First-principles data

According to rev-vdW-DF2//r2SCAN+rVV10, the reaction Zn (adatom) + Ga (top layer) → Zn (top layer) + Ga (adatom) (incorporation of an adatom) on clean GaSb(110) surface (cell cross-section 1.58 nm² parallel to the surface) (remark: not checked against measurements; includes a rearrangement of the surface) has an incorporation energy (negative if favorable) of -0.18 eV.
At the RPBE//r2SCAN+rVV10 level, the reaction N (adatom) + P (top layer) → N (top layer) + P (adatom) (incorporation of an adatom) on clean GaP(110) (1.25 nm² cell) (remark: not checked against measurements; includes a rearrangement of the surface) shows an incorporation energy (negative if favorable) of -0.27 eV.